Calculated properties

compound  system  functional  remark  result
hydroxylated α-cristobalite SiO2(101) (single silanols, 4.9 OH/nm²)  band of the Si-O stretch of OH bonded to Si (mixed with the motion of the slab's own bonds; 2 modes per cell) at the reacting site after the step O-H* + Si(nPr)Cl3 → O-Si(nPr)Cl2* + HCl, 1.6 nm² cell  r2SCAN+rVV10  not checked against measurements; the product may have lower forms  IR intensity per cell from the dynamic dipole normal to the surface 48 km/mol
Si(100)-2×1 saturated with one NH2 and one H per dimer (NH2 groups aligned on one side of the row)  band of the umbrella of CH3 bonded to C (mixed with the wag of CH2 bonded to C and N; 3 modes per cell) at the reacting site after the step N-H* + Hf(NEtMe)4 → N-Hf(NEtMe)3* + HNEtMe, 1.2 nm² cell  rev-vdW-DF2  not checked against measurements; the product may have lower forms  IR intensity per cell from the dynamic dipole normal to the surface 8.9 km/mol
NH2/NH-terminated β-Si3N4(10-10) (4.5 NH2 nm⁻², 4.5 NH nm⁻²)  band of the symmetric N-H stretch of weakly hydrogen-bonded NH2 bonded to Si (one mode per cell) at the reacting site after the step N-H* + HfCl4 → N-HfCl3* + HCl, 1.3 nm² cell  GGA-PBEsol  not checked against measurements; the product may have lower forms; rough, from few k-points  in-plane IR intensity per cell (x + y) 100 km/mol